Crystal, Case, Functional, Remark, Initial-state zinc 1s core-electron binding energy minus its mean value in the film without defects [eV], "Zn 1s binding energy shift in the initial-state approximation, relative to the same atom without the defect [eV]"
non-crystalline Ga-Zn oxide of metal composition Ga:Zn = 1:2, "Zn atom (bonded to 4 O; 3.65 Å from the defect) at an O vacancy (charge +2; the missing O was bonded to 4 Zn; nearest metals Zn at 2.2 Å, Zn at 2.6 Å, Zn at 2.8 Å, Ga at 3.1 Å and Zn at 3.3 Å)", r²SCAN, "not checked against measurements; a learned potential made the glass; includes a lasting rearrangement of the glass; without the cell's charged background, about 0.2 eV higher per unit of positive charge; with the core hole its sign may differ", 0.54, -0.16
amorphous Ga-Zn oxide (Ga:Zn = 1:5), "Zn atom (bonded to 4 O; 3.75 Å from the defect) at an O vacancy holding two H (charge +2; as one H on metal and a hydroxyl; the missing O was bonded to 2 Ga and 1 Zn; nearest metals Ga at 1.7 Å, Zn at 2.0 Å, Ga at 2.9 Å, Zn at 3.0 Å and Ga at 3.3 Å)", r²SCAN, "not checked against measurements; a learned potential made the glass; without the cell's charged background, about 0.2 eV higher per unit of positive charge; with the core hole its sign may differ", 0.52, 0.28
amorphous In-Ga-Zn-O (In:Ga:Zn = 5:1:6), "Zn atom (bonded to 4 O; 2.09 Å from the defect) at an O vacancy (charge +2; the missing O was bonded to 4 Zn; nearest metals Zn at 2.0 Å, Zn at 2.1 Å, Zn at 2.1 Å, Zn at 2.3 Å and Ga at 3.3 Å)", r²SCAN, "not checked against measurements; a learned potential made the glass; without the cell's charged background, about 0.2 eV higher per unit of positive charge; with the core hole its sign may differ", 0.01, 0.31
non-crystalline In-Zn oxide of metal composition In:Zn = 1:1, "Zn atom (bonded to 4 O; 2.56 Å from the defect) at interstitial H (charge -1; as a hydroxyl; nearest metals Zn at 2.6 Å, Zn at 2.6 Å, In at 2.7 Å, In at 2.7 Å and Zn at 3.0 Å)", r²SCAN, "not checked against measurements; a learned potential made the glass; it may ionize in a larger cell; metals trap two of the electrons, and in HSE06 such forms are almost never as stable as charge +1; includes a lasting rearrangement of the glass; without the cell's charged background, about 0.2 eV higher per unit of positive charge; with the core hole its sign may differ", 0.36, 0.26
amorphous In-Ga-Zn-O (In:Ga:Zn = 1:3:6), "Zn atom (bonded to 3 O; to 4 O without the defect; 2.08 Å from the defect) at an O vacancy (charge 0; the missing O was bonded to 1 Ga and 3 Zn; nearest metals Ga at 1.6 Å, Zn at 1.6 Å, Zn at 2.1 Å, Zn at 2.4 Å and Ga at 3.4 Å)", r²SCAN, not checked against measurements; a learned potential made the glass; with the core hole its sign may differ, 0.83, 0.85
amorphous In-Ga-Zn oxide (In:Ga:Zn = 2:1:3), "Zn atom (neighbours O at 1.97, 2.02 and 2.04 Å; H at 1.70 Å; nearest metal Zn at 2.99 Å; 1.7 Å from the defect) at two interstitial H from a split H2 (charge 0; as one H on metal and a hydroxyl; the metals nearest to either H are Zn at 1.7 Å, Zn at 1.8 Å, Zn at 2.2 Å, In at 2.6 Å and In at 2.8 Å)", r²SCAN, not checked against measurements; a learned potential made the glass; with the core hole its sign may differ, 0.34, 0.10
non-crystalline In-Zn oxide of metal composition In:Zn = 2:1, "Zn atom (bonded to 4 O; 3.60 Å from the defect) at an O vacancy with one H 3.7 Å away (charge -1; as H on metal; the missing O was bonded to 1 In and 2 Zn; the metals nearest to the vacant site are Zn at 1.7 Å, In at 1.8 Å, Zn at 1.8 Å, Zn at 3.0 Å and In at 3.4 Å)", r²SCAN, "not checked against measurements; a learned potential made the glass; it may ionize in a larger cell; metals trap two of the electrons, and in HSE06 such forms are almost never as stable as charge +1; without the cell's charged background, about 0.2 eV higher per unit of positive charge; with the core hole its sign may differ", 0.30, -0.24
amorphous In-Ga-Zn-O (In:Ga:Zn = 1:1:4), "Zn atom (bonded to 4 O; to 5 O without the defect; 2.52 Å from the defect) at interstitial H (charge -1; as a hydroxyl; nearest metals Zn at 2.5 Å, Zn at 2.5 Å, In at 2.7 Å, Zn at 2.7 Å and Zn at 2.8 Å)", r²SCAN, "not checked against measurements; a learned potential made the glass; metals trap two of the electrons, and in HSE06 such forms are almost never as stable as charge +1; includes a lasting rearrangement of the glass; without the cell's charged background, about 0.2 eV higher per unit of positive charge; with the core hole its sign may differ", 0.05, -0.34
non-crystalline Ga-Zn oxide of metal composition Ga:Zn = 2:1, "Zn atom (bonded to 4 O; 3.28 Å from the defect) at an O vacancy (charge +2; the missing O was bonded to 2 Ga and 1 Zn; nearest metals Zn at 1.8 Å, Ga at 2.1 Å, Ga at 2.6 Å, Zn at 3.0 Å and Ga at 3.3 Å)", r²SCAN, "not checked against measurements; a learned potential made the glass; without the cell's charged background, about 0.2 eV higher per unit of positive charge; with the core hole its sign may differ", -0.32, 0.07
amorphous InGaZnO4 (cooled at 3 K/ps), "Zn atom (neighbours O at 1.99, 2.00 and 2.13 Å; H at 1.65 Å; nearest metal Zn at 2.64 Å; 1.65 Å from the defect) at an O vacancy holding one H (charge -1; as H on metal; the missing O was bonded to 2 Ga and 2 Zn; nearest metals Ga at 1.6 Å, Zn at 1.7 Å, Zn at 2.0 Å, Ga at 2.5 Å and Zn at 3.4 Å)", r²SCAN, "not checked against measurements; a learned potential made the glass; it may ionize in a larger cell; metals trap two of the electrons, and in HSE06 such forms are almost never as stable as charge +1; without the cell's charged background, about 0.2 eV higher per unit of positive charge; with the core hole its sign may differ", 0.32, 0.39
amorphous In-Ga-Zn-O (In:Ga:Zn = 3:1:1), "Zn atom (bonded to 4 O; 3.94 Å from the defect) at an O vacancy (charge +2; the missing O was bonded to 3 In and 1 Zn; nearest metals In at 2.2 Å, In at 2.4 Å, Zn at 2.7 Å, In at 2.7 Å and Zn at 2.9 Å)", r²SCAN, "not checked against measurements; a learned potential made the glass; without the cell's charged background, about 0.2 eV higher per unit of positive charge; with the core hole its sign may differ", 0.04, 0.03
non-crystalline In-Zn oxide of metal composition In:Zn = 1:2, "Zn atom (bonded to 4 O; 3.39 Å from the defect) at an O vacancy with one H 2.5 Å away (charge -1; as H on metal; the missing O was bonded to 1 In and 3 Zn; the metals nearest to the vacant site are In at 1.6 Å, Zn at 1.8 Å, Zn at 1.8 Å, Zn at 2.1 Å and In at 3.4 Å)", r²SCAN, "not checked against measurements; a learned potential made the glass; it may ionize in a larger cell; metals trap two of the electrons, and in HSE06 such forms are almost never as stable as charge +1; without the cell's charged background, about 0.2 eV higher per unit of positive charge; with the core hole its sign may differ", 0.08, -0.07